Computed values

At the DFT-PBEsol level, the (0001) surface of Ni3Fe (space group P63/mmc) (4.0 Å film) shows a work function Φ of 5.14 eV.
At the DFT (LDA) level, AgCuIn₂Bi₂(110) (space group F222) (9.7 Å film) shows a work function Φ of 4.39 eV.
At the DFT-PBEsol level, Sc₃Mo₄(101) (space group I4/mmm) (9.4 Å film) shows a work function Φ of 3.71 eV.
According to DFT-PBEsol, a (100) film of Ta₂Al₃ (about 9 Å thick, with Cu for the outermost Al) has a work function Φ of 4.19 eV.
At the DFT-PBEsol level, Fe₂CoNi₃(010) (space group Cmmm) (5.2 Å film) shows a work function Φ of 4.86 eV.
At the DFT (LDA) level, a sheet of SnSb₃Te₆ (space group Cm) (1 layer) shows a work function Φ of 5.02 eV.
At the DFT (r2SCAN) level, CrMo₃C₂N₂(112̄0) (space group P3m1) (7.0 Å film) (remark: doubtful) shows a work function Φ of 4.11 eV.
At the optB88-vdW level, Y₂Pd₂Al(100) (space group P4/mbm) (11.1 Å film) shows a work function Φ of 3.34 eV.
According to DFT (LDA), HfMnIrRh(110) (space group F4̄3m) (4.4 Å film) has a work function Φ of 4.16 eV.
According to DFT-PBEsol, bismuth incorporated on the selenium sublattice (Bi_Se) (site 1 of 5) in a sheet of NbW₄S₅Se₅ (1 in 10) (remark: doubtful) has a work function Φ of 5.00 eV.
At the HSE06+D3(BJ) level, a sheet of NbW₂MoS₈ (space group Pm) (1 layer) shows a work function Φ of 6.08 eV.
According to r²SCAN+D3(BJ)-ATM, vanadium(001) (space group Pm3̄n) (4.1 Å film) has a work function Φ of 4.37 eV. Experiment gives V (bcc, Im-3m) a work function of 4.3 eV (photoelectric emission).
At the DFT (r2SCAN) level, a (110) film of PdNi₂Zn₃ (about 8 Å thick, with Cu for the outermost Ni) shows a work function Φ of 4.67 eV.
According to r²SCAN+D3(BJ), SrPdZnGa₂(100) (space group I4̄m2) (8.7 Å film) has a work function Φ of 3.78 eV.
According to hybrid DFT (HSE06), Pd₃Sb₂(010) (space group Ibam) (10.9 Å film) has a work function Φ of 4.59 eV.
At the DFT-PBEsol level, a (100) film of TiNb2Ga2 (about 14 Å thick (on the ordered crystal's own axes), with In for the outermost Ga) shows a work function Φ of 4.19 eV.
According to HSEsol+SOC, Zr₂AuAg(110) (space group P4/mmm) (4.3 Å film) has a work function Φ of 3.71 eV.
According to hybrid DFT (HSE06), MnPd₂Ga(100) (space group I4/mmm) (5.9 Å film) has a work function Φ of 4.20 eV.
At the DFT (LDA) level, RhPtGe₂(010) (space group Pmn2₁) (16.6 Å film) shows a work function Φ of 5.00 eV.
At the hybrid DFT (HSE06) level, the (111) surface of Co6BSn2 (space group Fm-3m) (17.2 Å film) (remark: doubtful) shows a work function Φ of 4.21 eV.
At the hybrid DFT (HSE06) level, a (001) film of Ni3GeSi2 (about 8 Å thick ({101} on the underlying tetragonal axes)) (remark: doubtful) shows a work function Φ of 4.66 eV.
According to DFT (LDA), a (11-20) film of LaHg₂ (about 8 Å thick, with Cd for the outermost Hg) has a work function Φ of 3.95 eV.
According to r²SCAN+SOC, the (10-10) surface of MoCo5 (space group P-62m) (7.5 Å film) has a work function Φ of 4.53 eV.
At the hybrid DFT (HSE06) level, Pd₂Ag₇(101̄0) (space group P3̄1m) (17.0 Å film) shows a work function Φ of 4.15 eV.